DFT results

Crystal, Space group, Method, Calculated smallest valence-to-conduction band separation at the same k-point [eV], Calculated band gap with SOC [eV]
orthorhombic Ba3SiS5, Pnma, DFT-HSE06, 3.82, 3.79